Relaxed structures from a DFT study of these cases:
- Si on N's site with added H near the interface of Si3N4 on the polar faces of GaN
- Si on N's site near the interface of Si3N4 on the polar faces of GaN

They can include metastable forms and reference structures, such as a clean host or a free molecule. Learned potentials proposed many of the starting structures, and made any amorphous part.

A periodic cell (Ga75H22N145Si51, charge +3, net moment 1 μB), relaxed in r2SCAN:
293
Lattice="11.4786 0 0 -0.4415 11.4701 0 -0.2932 -0.2245 23.9293" pbc="T T T"
N 10.138 1.242 0.424
N 0.012 6.622 0.531
N 9.17 4.4 0.675
N 6.103 4.981 0.749
N 6.971 1.974 0.808
N 3.82 2.718 0.83
N 0.743 3.568 0.828
N 2.134 8.859 0.843
N 10.514 9.639 0.794
N 4.288 11.095 0.772
N 3.04 5.761 0.86
N 8.261 7.348 0.898
N 5.226 8.072 0.854
N 1.656 0.434 0.963
N 7.372 10.418 0.972
Ga 8.716 2.507 1.228
Ga 9.178 10.994 1.238
Ga 0.353 1.706 1.337
Ga 1.764 7.009 1.313
Ga 10.095 7.817 1.27
Ga 6.5 0.288 1.445
Ga 3.384 0.912 1.424
Ga 5.667 3.18 1.39
Ga 10.928 4.868 1.395
Ga 7.816 5.542 1.418
Ga 4.732 6.256 1.387
Ga 0.814 10.173 1.386
Ga 2.559 4.074 1.454
Ga 6.957 8.629 1.488
Ga 3.905 9.344 1.45
N 9.158 10.972 3.238
N 0.302 1.779 3.325
N 8.768 2.514 3.273
N 10.939 4.83 3.328
N 7.836 5.521 3.344
N 1.668 7.056 3.315
N 10.052 7.824 3.264
N 6.499 0.208 3.404
N 3.481 0.962 3.385
N 5.626 3.261 3.362
N 2.541 3.992 3.412
N 4.783 6.317 3.374
N 6.95 8.636 3.404
N 3.897 9.371 3.379
N 0.786 10.117 3.484
Ga 10.402 9.644 3.809
Ga 1.676 0.55 3.852
Ga 6.987 2.006 3.944
Ga -0.077 6.591 3.945
Ga 8.252 7.315 3.891
Ga 2.165 8.783 3.93
Ga 10.053 1.249 3.978
Ga 3.888 2.741 4.022
Ga 0.772 3.528 4.002
Ga 9.187 4.271 3.967
Ga 6.066 5.023 3.994
Ga 3.004 5.786 3.969
Ga 5.201 8.081 4.026
Ga 7.412 10.439 3.976
Ga 4.32 11.16 4.046
N 8.187 7.321 5.831
N 10.424 9.655 5.827
Ga 0.773 10.148 5.831
N 1.668 0.498 5.9
N 6.993 1.993 5.931
N 9.21 4.297 5.947
N 6.07 5.023 5.947
N -0.105 6.592 5.927
N 2.111 8.826 5.935
N 7.43 10.424 5.949
N 10.073 1.228 5.959
N 3.876 2.732 5.98
N 0.783 3.521 5.98
N 2.978 5.805 5.959
N 5.162 8.103 5.97
N 4.311 11.153 6
Ga 9.942 7.848 6.26
Ga 7.833 5.54 6.515
Ga 6.928 8.649 6.528
Ga 6.533 0.22 6.593
Ga 3.424 0.958 6.618
Ga 0.353 1.733 6.624
Ga 8.744 2.509 6.579
Ga 5.649 3.236 6.579
Ga 2.566 4.012 6.607
Ga 10.971 4.808 6.602
Ga 4.755 6.301 6.58
Ga 1.665 7.065 6.601
Ga 3.85 9.379 6.609
Ga 9.178 10.934 6.616
H 0.623 10.223 7.903
N 8.768 2.578 8.539
N 5.669 3.23 8.534
N 7.861 5.562 8.468
N 4.804 6.292 8.537
N 6.849 8.708 8.486
N 6.526 0.217 8.562
N 3.441 0.962 8.58
N 0.397 1.726 8.614
N 2.607 3.992 8.573
N 11.109 4.861 8.627
N 1.712 6.993 8.614
Ga 10.192 7.962 8.603
N 3.797 9.359 8.554
N 9.178 11.016 8.592
N 0.779 10.175 8.903
Ga 7.945 7.334 9.126
Ga 10.069 1.332 9.229
Ga 7.001 1.998 9.196
Ga 3.929 2.731 9.236
Ga 9.233 4.362 9.154
Ga 6.107 4.983 9.163
Ga 3.094 5.734 9.236
Ga 5.127 8.104 9.157
Ga 7.415 10.442 9.213
Ga 4.305 11.139 9.197
Ga 0.897 3.472 9.294
Si 0.178 6.432 9.281
Ga 2.122 8.815 9.333
Ga 1.756 0.536 9.393
Ga 10.475 10.071 9.652
N 0.065 6.54 11.032
N 8.392 7.39 10.977
N 9.242 4.349 11.061
N 6.185 4.987 11.103
N 5.266 8.05 11.08
N 4.289 11.087 11.13
N 10.079 1.245 11.166
N 7.016 1.968 11.156
N 3.935 2.746 11.185
N 3.065 5.774 11.166
N 7.455 10.411 11.176
N 1.75 0.436 11.342
N 0.872 3.487 11.276
N 2.164 8.812 11.253
N 10.565 9.818 11.543
Ga 6.485 0.17 11.737
Ga 8.784 2.574 11.722
Ga 11.006 4.801 11.72
Ga 7.91 5.613 11.732
Ga 4.849 6.247 11.735
Ga 10.157 7.893 11.725
Ga 7.015 8.616 11.722
Ga 5.7 3.22 11.81
Ga 3.965 9.287 11.813
Ga 3.531 0.971 11.922
Ga 0.362 1.695 11.928
Ga 1.77 7.013 11.896
Ga 2.65 4.026 11.968
Ga 9.087 11.06 12.04
Ga 0.994 10.116 12.145
H 0.174 1.481 13.448
H 3.782 1.127 13.489
N 6.128 0.013 13.563
N 8.96 2.954 13.563
N 10.83 5.182 13.608
N 8.115 5.775 13.626
N 5.05 6.095 13.614
N 10.036 7.781 13.603
N 7.016 8.265 13.58
N 2.976 4.28 13.819
N 1.436 7.117 13.771
N 4.094 8.678 13.768
N 5.606 3.14 13.873
N 9.045 -0.003 13.982
N 1.614 9.808 14.005
H 6.575 3.386 14.107
H 0.008 4.512 14.056
Si 9.174 4.57 14.105
Si 8.436 7.418 14.156
Si 5.528 7.6 14.217
H 4.297 9.607 14.175
Si -0.184 6.818 14.293
Si 4.583 4.647 14.382
H 0.477 2.637 14.49
Si 2.421 8.324 14.528
H 9.347 10.976 14.547
Si 5.61 1.335 14.609
Si 6.97 11.187 14.655
Si 8.846 1.736 14.753
N 0.574 3.397 15.165
N 7.269 1.383 15.306
Si 2.199 3.9 15.292
Si 0.919 10.595 15.289
N 1.54 0.803 15.512
N 10.69 10.637 15.687
N 9.223 4.323 15.764
N 8.501 7.868 15.847
N 4.672 0.446 15.915
N 10.12 1.836 15.924
N 3.398 2.73 15.852
N 5.724 7.642 15.918
N 6.603 10.165 15.935
N -0.368 6.782 16.025
N 4.733 4.829 16.103
Si 10.638 3.456 16.198
N 2.831 8.03 16.194
Si -0.084 0.798 16.301
Si 3.039 1.171 16.293
H 9.05 5.099 16.391
N 1.973 5.254 16.406
Si 7.066 8.584 16.456
Si 9.824 7.579 16.911
Si 4.406 7.918 16.926
N 1.307 10.017 16.915
Si 5.286 10.855 16.941
Si 4.56 3.335 17.001
H 6.45 2.061 17.088
Si 3.466 5.389 17.219
Si 0.522 5.744 17.173
Si -0.349 10.187 17.316
N 4.268 9.567 17.546
N -0.384 4.206 17.631
Si 2.532 9.159 17.629
N 5.712 2.351 17.735
H 6.821 6.033 17.84
N 2.599 1.347 17.932
N -0.129 0.307 18.013
N 10.315 8.906 17.95
N 9.407 6.423 18.088
N 4.089 6.689 18.116
N 6.868 0.109 18.182
N 3.507 3.994 18.205
N 7.107 8.756 18.161
H 2.057 0.604 18.348
N 0.617 6.744 18.598
H 8.741 2.136 18.674
Si 7.935 5.981 18.8
Si 2.678 2.724 18.941
Si 7.387 10.35 18.891
N 9.652 2.197 19.121
Si 10.071 3.877 19.068
Si 5.926 1.261 19.165
N 8.365 4.417 19.344
Si 10.367 0.676 19.42
Si 10.575 6.503 19.377
N 2.122 8.841 19.351
N 8.991 10.661 19.509
Si 6.511 8.113 19.726
Si 10.12 9.287 19.656
Si 4.29 6.267 19.841
N 4.986 -0.08 19.96
N 1.307 3.019 19.971
Si 1.618 7.26 19.953
N 3.821 2.288 20.12
N 10.939 4.973 20.087
N 5.438 4.891 20.177
N 2.576 5.851 20.28
N 7.505 6.849 20.253
N 9.907 7.76 20.323
N 4.904 7.915 20.285
N 6.649 9.742 20.324
N 6.409 2.46 20.382
Si 7.118 4.029 20.436
N 2.147 0.309 20.509
Si 1.14 4.647 20.613
N -0.02 9.877 20.614
Si 1.724 10.055 20.593
Si 3.78 0.73 20.793
Si 4.901 3.355 20.755
Si 4.789 9.722 20.808
N 10.991 0.929 21.134
Si 1.133 1.587 21.05
H -0.381 10.694 21.123
Si 8.698 7.366 21.47
H 0.171 8.228 21.527
N 0.712 7.363 21.572
N 3.143 9.866 21.689
Si 7.272 10.084 21.918
N 8.363 0.283 22.13
N 7.355 4.3 22.177
N 0.784 4.822 22.325
N 8.218 8.739 22.335
H 7.548 0.835 22.422
N 4.504 3.636 22.409
N 9.543 6.018 22.363
N 5.539 10.141 22.413
N 4.073 0.937 22.475
Si 9.795 1.265 22.465
N 1.662 2.278 22.549
N 10.113 3.034 22.509
H 5.485 6.13 22.559
Si -0.167 6.224 22.624
Si 8.961 4.392 22.821
Si 5.771 4.727 22.92
Si 4.055 10.825 22.945
Si 3.419 2.406 23.031
Si 0.372 3.346 23.028
H 1.878 8.655 23.747
H 10.191 9.408 23.697
H 7.906 7.274 23.813
H 4.958 7.888 23.762
H 6.826 10.135 23.922

A periodic cell (Ga75H22N145Si51, charge +1, net moment 1 μB), relaxed in r2SCAN:
293
Lattice="11.4786 0 0 -0.4415 11.4701 0 -0.2932 -0.2245 23.9293" pbc="T T T"
N 10.147 1.242 0.418
N 0.023 6.62 0.518
N 9.173 4.397 0.667
N 6.98 1.968 0.799
N 3.829 2.715 0.831
N 0.754 3.564 0.821
N 6.113 4.976 0.75
N 3.054 5.757 0.835
N 2.152 8.858 0.816
N 10.524 9.641 0.764
N 4.296 11.093 0.773
N 1.67 0.435 0.895
N 8.269 7.346 0.885
N 5.236 8.069 0.857
N 7.378 10.414 0.963
Ga 8.722 2.504 1.243
Ga 9.188 10.988 1.238
Ga 0.373 1.694 1.337
Ga 1.781 7.012 1.306
Ga 10.105 7.823 1.267
Ga 3.381 0.908 1.431
Ga 5.678 3.174 1.401
Ga 10.934 4.863 1.391
Ga 7.827 5.545 1.424
Ga 4.739 6.254 1.398
Ga 0.829 10.175 1.369
Ga 6.512 0.284 1.456
Ga 2.57 4.079 1.457
Ga 6.969 8.625 1.497
Ga 3.913 9.339 1.46
N 10.072 7.824 3.234
N 9.168 10.971 3.219
N 0.322 1.765 3.318
N 8.779 2.511 3.271
N 10.947 4.817 3.308
N 7.85 5.522 3.338
N 1.691 7.062 3.291
N 6.512 0.204 3.407
N 3.483 0.957 3.386
N 5.638 3.259 3.365
N 2.553 3.996 3.408
N 4.795 6.316 3.374
N 6.967 8.633 3.402
N 3.908 9.367 3.383
N 0.809 10.118 3.404
Ga 10.433 9.647 3.805
Ga 1.682 0.521 3.881
Ga -0.059 6.585 3.928
Ga 8.285 7.319 3.912
Ga 2.157 8.796 3.932
Ga 10.067 1.241 3.983
Ga 7 2.002 3.962
Ga 3.895 2.74 4.028
Ga 0.782 3.522 4.004
Ga 9.198 4.273 3.976
Ga 6.084 5.026 4.007
Ga 3.012 5.795 3.982
Ga 5.22 8.081 4.04
Ga 7.433 10.431 3.99
Ga 4.331 11.157 4.055
N 8.226 7.321 5.82
N 10.437 9.675 5.759
N 1.681 0.486 5.909
N 7.003 1.989 5.938
N 9.217 4.295 5.945
N 6.085 5.024 5.95
N -0.067 6.558 5.853
N 2.119 8.827 5.931
Ga 0.769 10.135 5.937
N 10.083 1.229 5.953
N 3.887 2.733 5.98
N 0.796 3.512 5.973
N 2.993 5.808 5.961
N 5.186 8.102 5.977
N 7.446 10.417 5.952
N 4.322 11.151 6.004
Ga 10.006 7.844 6.354
Ga 7.855 5.561 6.541
Ga 6.551 0.208 6.607
Ga 3.438 0.959 6.632
Ga 0.361 1.732 6.636
Ga 8.759 2.51 6.593
Ga 5.663 3.24 6.591
Ga 2.573 4.016 6.612
Ga 10.983 4.818 6.597
Ga 4.768 6.302 6.594
Ga 1.65 7.058 6.605
Ga 6.973 8.628 6.558
Ga 3.865 9.37 6.621
Ga 9.204 10.92 6.633
H 0.582 10.252 7.962
N 8.772 2.584 8.546
N 5.672 3.229 8.541
N 7.831 5.547 8.483
N 4.797 6.291 8.546
N 6.872 8.684 8.507
N 6.534 0.207 8.571
N 3.459 0.979 8.587
N 0.406 1.738 8.618
N 2.61 3.997 8.575
N 11.109 4.838 8.619
N 1.7 6.991 8.613
Ga 10.198 7.991 8.583
N 3.803 9.351 8.562
N 9.189 11.048 8.594
N 0.828 10.246 8.945
Ga 9.223 4.379 9.15
Ga 10.076 1.322 9.231
Ga 7.01 1.994 9.193
Ga 3.935 2.742 9.236
Ga 6.112 4.992 9.167
Ga 3.077 5.752 9.233
Si 0.114 6.455 9.25
Ga 8.08 7.34 9.153
Ga 5.157 8.101 9.159
Ga 7.449 10.422 9.204
Ga 4.308 11.135 9.194
Ga 0.888 3.485 9.288
Ga 2.098 8.824 9.321
Ga 1.765 0.56 9.408
Ga 10.468 9.942 9.636
N 0.045 6.542 11.026
N 9.221 4.359 11.069
N 6.161 4.984 11.115
N 8.319 7.371 11.065
N 5.244 8.057 11.092
N 4.282 11.092 11.133
N 10.073 1.266 11.173
N 7.008 1.968 11.16
N 3.926 2.755 11.192
N 3.049 5.784 11.17
N 7.455 10.41 11.18
N 0.861 3.5 11.278
N 2.144 8.823 11.255
N 1.758 0.464 11.375
N 10.562 9.85 11.594
Ga 6.489 0.161 11.724
Ga 8.777 2.584 11.718
Ga 10.987 4.819 11.706
Ga 4.832 6.254 11.731
Ga 10.115 7.916 11.68
Ga 6.997 8.614 11.734
Ga 5.693 3.225 11.802
Ga 7.88 5.62 11.753
Ga 3.941 9.286 11.801
Ga 3.538 0.982 11.917
Ga 0.352 1.711 11.93
Ga 1.736 7.023 11.878
Ga 2.634 4.039 11.957
Ga 9.099 11.064 12.021
Ga 0.961 10.129 12.139
H 3.877 1.164 13.503
H 0.152 1.521 13.456
N 6.117 -0.01 13.553
N 8.937 2.955 13.572
N 10.808 5.181 13.61
N 5.029 6.101 13.62
N 10.016 7.774 13.593
N 6.996 8.281 13.61
N 8.081 5.768 13.661
N 2.967 4.272 13.819
N 1.42 7.117 13.77
N 4.078 8.675 13.776
N 5.595 3.145 13.871
N 9.025 0.007 13.987
H -0.01 4.514 14.045
N 1.613 9.811 14.014
H 6.565 3.384 14.11
Si 9.152 4.571 14.111
Si 8.42 7.417 14.149
Si 5.514 7.604 14.22
H 4.279 9.608 14.171
Si -0.206 6.823 14.276
Si 4.575 4.646 14.373
H 0.459 2.647 14.477
Si 2.407 8.322 14.521
H 9.326 10.98 14.537
Si 5.565 1.321 14.568
Si 6.952 11.185 14.649
Si 8.819 1.731 14.749
N 0.564 3.39 15.173
N 7.235 1.38 15.296
Si 2.189 3.896 15.287
Si 0.912 10.592 15.29
N 1.527 0.801 15.515
N 10.682 10.634 15.692
N 9.213 4.321 15.774
N 4.652 0.434 15.913
N 10.098 1.833 15.928
N 3.384 2.724 15.856
N 5.711 7.637 15.927
N 8.493 7.871 15.851
N 6.59 10.166 15.939
N -0.376 6.784 16.022
N 4.724 4.823 16.101
Si 10.626 3.452 16.195
N 2.818 8.028 16.2
Si -0.099 0.798 16.292
Si 3.027 1.164 16.293
H 9.054 5.107 16.391
N 1.966 5.249 16.408
Si 7.056 8.583 16.448
Si 9.817 7.582 16.904
Si 4.394 7.917 16.926
N 1.301 10.024 16.925
Si 5.274 10.853 16.933
Si 4.551 3.329 16.992
H 6.424 2.04 17.063
Si 3.461 5.384 17.215
Si 0.513 5.746 17.163
Si -0.356 10.192 17.318
N 11.088 4.204 17.629
Si 2.523 9.158 17.625
N 4.26 9.565 17.553
N 5.703 2.343 17.725
H 6.817 6.035 17.836
N 2.594 1.341 17.935
N -0.139 0.311 18.014
N 10.312 8.907 17.952
N 9.403 6.427 18.088
N 4.08 6.684 18.117
N 6.864 0.108 18.18
N 3.505 3.99 18.205
N 7.102 8.755 18.159
H 2.046 0.601 18.348
N 0.614 6.741 18.595
H 8.743 2.135 18.659
Si 7.932 5.982 18.794
Si 2.673 2.721 18.938
Si 7.381 10.349 18.886
N 9.644 2.198 19.126
Si 10.067 3.878 19.061
Si 5.925 1.261 19.156
N 8.36 4.417 19.338
Si 10.363 0.677 19.422
Si 10.573 6.504 19.373
N 2.118 8.837 19.352
N 8.986 10.662 19.511
Si 6.508 8.114 19.723
Si 10.116 9.287 19.655
Si 4.285 6.265 19.837
Si 1.613 7.257 19.95
N 4.982 -0.077 19.956
N 1.298 3.016 19.964
N 3.81 2.29 20.125
N 10.934 4.972 20.082
N 5.434 4.89 20.171
N 7.502 6.849 20.249
N 2.572 5.847 20.277
N 9.906 7.76 20.321
N 4.902 7.913 20.284
N 6.644 9.743 20.32
N 6.403 2.462 20.372
Si 7.115 4.029 20.433
N 2.145 0.306 20.511
Si 1.133 4.644 20.608
N -0.023 9.877 20.613
Si 1.722 10.052 20.594
Si 3.778 0.731 20.794
Si 4.897 3.356 20.752
Si 4.787 9.726 20.805
Si 1.132 1.586 21.049
N 10.991 0.927 21.134
H -0.382 10.696 21.121
Si 8.697 7.364 21.466
H 0.171 8.225 21.524
N 0.71 7.36 21.565
N 3.143 9.866 21.687
Si 7.27 10.087 21.914
N 8.363 0.283 22.131
N 7.357 4.295 22.171
N 0.781 4.82 22.316
N 8.215 8.74 22.321
N 4.509 3.633 22.407
N 9.543 6.016 22.355
N 5.537 10.143 22.407
H 7.556 0.825 22.463
N 4.077 0.935 22.473
Si 9.798 1.263 22.476
N 1.67 2.285 22.538
N 10.119 3.034 22.502
H 5.491 6.121 22.556
Si -0.166 6.223 22.627
Si 8.964 4.389 22.82
Si 5.777 4.72 22.928
Si 3.424 2.404 23.036
Si 0.378 3.345 23.027
Si 4.056 10.825 22.951
H 1.913 8.652 23.722
H 10.193 9.412 23.669
H 7.905 7.268 23.803
H 4.966 7.883 23.765
H 6.827 10.124 23.917

A periodic cell (Ga75H22N145Si51, charge +2), relaxed in r2SCAN:
293
Lattice="11.4786 0 0 -0.4415 11.4701 0 -0.2932 -0.2245 23.9293" pbc="T T T"
N 10.141 1.234 0.428
N 0.013 6.616 0.527
N 9.169 4.393 0.672
N 6.104 4.974 0.749
N 6.973 1.965 0.803
N 3.821 2.71 0.83
N 0.746 3.56 0.826
N 3.041 5.755 0.85
N 2.134 8.854 0.841
N 10.516 9.633 0.79
N 4.289 11.089 0.772
N 1.658 0.423 0.936
N 8.262 7.342 0.894
N 5.227 8.067 0.855
N 7.378 10.413 0.977
Ga 8.717 2.498 1.235
Ga 0.361 1.694 1.342
Ga 1.766 7.005 1.316
Ga 10.096 7.814 1.278
Ga 9.187 10.983 1.258
Ga 6.503 0.28 1.449
Ga 3.377 0.903 1.429
Ga 5.669 3.171 1.393
Ga 10.929 4.86 1.395
Ga 7.818 5.537 1.421
Ga 4.731 6.251 1.389
Ga 0.812 10.167 1.398
Ga 2.562 4.07 1.455
Ga 6.959 8.623 1.493
Ga 3.903 9.337 1.454
N 0.309 1.764 3.326
N 8.772 2.501 3.272
N 10.94 4.817 3.321
N 7.838 5.511 3.341
N 1.67 7.053 3.31
N 10.054 7.813 3.258
N 9.168 10.954 3.252
N 6.501 0.2 3.405
N 3.474 0.951 3.387
N 5.627 3.251 3.361
N 2.543 3.987 3.409
N 4.784 6.31 3.371
N 6.953 8.629 3.404
N 3.894 9.365 3.381
N 0.781 10.107 3.467
Ga 1.673 0.525 3.879
Ga -0.077 6.581 3.95
Ga 8.26 7.308 3.902
Ga 2.155 8.783 3.937
Ga 10.406 9.619 3.851
Ga 10.058 1.236 3.988
Ga 6.99 1.997 3.952
Ga 3.886 2.732 4.024
Ga 0.774 3.517 4.003
Ga 9.19 4.262 3.969
Ga 6.067 5.016 3.995
Ga 3.003 5.783 3.973
Ga 5.202 8.076 4.028
Ga 7.417 10.43 3.986
Ga 4.321 11.153 4.051
N 8.181 7.305 5.822
N 1.667 0.477 5.913
N 6.996 1.986 5.933
N 9.211 4.286 5.943
N 6.065 5.013 5.942
N -0.096 6.567 5.902
N 2.114 8.818 5.935
N 10.423 9.611 5.864
Ga 0.763 10.124 5.904
N 10.078 1.217 5.96
N 3.876 2.723 5.979
N 0.788 3.506 5.976
N 2.982 5.799 5.957
N 5.163 8.098 5.968
N 7.436 10.418 5.951
N 4.313 11.149 6.002
Ga 9.931 7.779 6.371
Ga 7.83 5.53 6.516
Ga 6.935 8.64 6.529
Ga 6.539 0.211 6.601
Ga 3.426 0.952 6.63
Ga 0.355 1.725 6.638
Ga 8.751 2.5 6.587
Ga 5.649 3.228 6.583
Ga 2.567 4.008 6.609
Ga 10.977 4.799 6.6
Ga 4.756 6.297 6.582
Ga 1.657 7.053 6.598
Ga 3.853 9.373 6.615
Ga 9.187 10.921 6.645
H 0.595 10.288 7.941
N 8.772 2.588 8.54
N 5.672 3.232 8.534
N 7.843 5.552 8.464
N 4.803 6.297 8.537
N 6.846 8.715 8.483
N 6.53 0.218 8.566
N 3.452 0.977 8.587
N 0.405 1.738 8.62
N 2.612 4 8.573
N 11.116 4.847 8.62
N 1.711 7.002 8.605
N 3.797 9.364 8.557
N 9.184 11.053 8.601
Ga 10.188 7.999 8.673
N 0.806 10.233 8.931
Ga 9.232 4.372 9.146
Ga 7.972 7.34 9.087
Ga 10.076 1.333 9.234
Ga 7.009 2.001 9.194
Ga 3.935 2.741 9.236
Ga 6.107 4.988 9.161
Ga 3.088 5.749 9.232
Si 0.158 6.441 9.248
Ga 5.132 8.11 9.154
Ga 7.441 10.447 9.209
Ga 4.309 11.145 9.196
Ga 0.897 3.481 9.293
Ga 2.103 8.838 9.325
Ga 1.763 0.556 9.412
Ga 10.464 9.993 9.667
N 0.062 6.545 11.015
N 8.386 7.39 10.964
N 9.24 4.36 11.057
N 6.183 4.996 11.102
N 5.264 8.06 11.08
N 4.293 11.097 11.132
N 10.082 1.27 11.172
N 7.017 1.975 11.156
N 3.94 2.763 11.189
N 3.063 5.789 11.164
N 7.467 10.42 11.177
N 0.874 3.502 11.277
N 2.156 8.831 11.252
N 1.768 0.467 11.369
N 10.578 9.87 11.607
Ga 6.495 0.171 11.73
Ga 8.785 2.587 11.717
Ga 11.004 4.82 11.706
Ga 7.912 5.629 11.721
Ga 4.848 6.257 11.728
Ga 10.158 7.938 11.692
Ga 7.022 8.621 11.707
Ga 5.706 3.233 11.805
Ga 3.958 9.293 11.804
Ga 3.547 0.989 11.921
Ga 0.363 1.713 11.932
Ga 1.758 7.029 11.879
Ga 2.647 4.042 11.961
Ga 9.104 11.079 12.041
Ga 0.984 10.142 12.153
H 3.86 1.163 13.5
H 0.164 1.514 13.455
N 6.127 0.005 13.556
N 8.949 2.961 13.565
N 10.826 5.186 13.602
N 8.107 5.779 13.623
N 5.045 6.101 13.612
N 10.032 7.779 13.587
N 7.015 8.27 13.574
N 2.975 4.281 13.818
N 1.433 7.124 13.764
N 4.093 8.68 13.766
N 5.605 3.151 13.869
N 9.036 0.014 13.988
H 0.005 4.516 14.044
N 1.626 9.817 14.015
H 6.574 3.391 14.11
Si 9.168 4.577 14.098
Si 8.436 7.422 14.142
Si 5.529 7.606 14.208
H 4.296 9.61 14.168
Si -0.19 6.825 14.278
Si 4.583 4.651 14.375
H 0.469 2.647 14.481
Si 2.42 8.328 14.521
H 9.337 10.988 14.544
Si 5.581 1.331 14.581
Si 6.962 11.197 14.653
Si 8.831 1.742 14.751
N 0.571 3.398 15.167
N 7.249 1.391 15.299
Si 2.196 3.901 15.287
Si 0.92 10.597 15.291
N 1.534 0.806 15.513
N 10.689 10.638 15.689
N 9.221 4.332 15.76
N 8.501 7.873 15.84
N 4.662 0.441 15.912
N 10.109 1.84 15.926
N 3.394 2.729 15.851
N 5.723 7.644 15.913
N 6.6 10.169 15.933
N -0.369 6.787 16.018
N 4.731 4.828 16.1
Si 10.633 3.46 16.192
N 2.829 8.03 16.193
Si -0.092 0.801 16.296
Si 3.034 1.17 16.292
H 9.055 5.111 16.384
N 1.972 5.254 16.406
Si 7.065 8.587 16.447
Si 9.822 7.583 16.902
Si 4.405 7.918 16.92
N 1.307 10.023 16.921
Si 5.281 10.856 16.934
Si 4.557 3.334 16.995
H 6.436 2.05 17.073
Si 3.466 5.388 17.215
Si 0.518 5.748 17.164
Si -0.35 10.192 17.316
N 4.268 9.565 17.547
N 11.09 4.208 17.627
Si 2.531 9.158 17.625
N 5.708 2.347 17.729
H 6.819 6.034 17.833
N 2.597 1.347 17.933
N 10.315 8.908 17.948
N -0.134 0.311 18.012
N 9.405 6.427 18.083
N 4.089 6.688 18.113
N 6.867 0.109 18.179
N 3.507 3.993 18.203
N 7.106 8.756 18.156
H 2.053 0.605 18.346
N 0.615 6.743 18.595
H 8.743 2.136 18.665
Si 7.934 5.982 18.792
Si 2.676 2.724 18.939
Si 7.385 10.35 18.887
N 9.648 2.198 19.123
Si 10.069 3.878 19.062
Si 5.926 1.261 19.159
N 8.362 4.418 19.338
N 2.122 8.837 19.35
Si 10.365 0.676 19.421
Si 10.573 6.504 19.372
N 8.989 10.661 19.508
Si 6.51 8.114 19.721
Si 10.118 9.286 19.653
Si 4.288 6.266 19.836
N 4.985 -0.079 19.956
N 1.302 3.017 19.967
Si 1.615 7.258 19.95
N 3.814 2.289 20.123
N 10.936 4.973 20.082
N 5.435 4.89 20.174
N 7.503 6.848 20.247
N 2.574 5.849 20.276
N 9.905 7.759 20.32
N 4.904 7.914 20.282
N 6.647 9.741 20.32
N 6.406 2.461 20.376
Si 7.116 4.03 20.432
N 2.146 0.306 20.508
Si 1.135 4.644 20.61
N -0.021 9.875 20.61
Si 1.724 10.052 20.591
Si 3.779 0.73 20.792
Si 4.899 3.354 20.753
Si 4.788 9.722 20.805
Si 1.132 1.584 21.049
N 10.991 0.926 21.134
H -0.381 10.693 21.12
Si 8.696 7.362 21.466
H 0.169 8.223 21.526
N 0.709 7.358 21.569
N 3.143 9.864 21.686
Si 7.27 10.082 21.915
N 8.362 0.278 22.132
N 7.355 4.296 22.173
N 0.78 4.817 22.321
N 8.215 8.735 22.328
H 7.551 0.826 22.443
N 4.506 3.631 22.408
N 9.542 6.014 22.358
N 5.538 10.139 22.409
N 4.075 0.933 22.473
Si 9.796 1.258 22.473
N 1.664 2.277 22.544
N 10.114 3.029 22.508
H 5.487 6.123 22.558
Si -0.169 6.221 22.627
Si 8.961 4.387 22.821
Si 5.773 4.72 22.924
Si 4.054 10.822 22.947
Si 3.42 2.401 23.033
Si 0.373 3.341 23.028
H 1.878 8.654 23.746
H 10.191 9.406 23.694
H 7.907 7.266 23.811
H 4.959 7.884 23.763
H 6.849 10.131 23.924
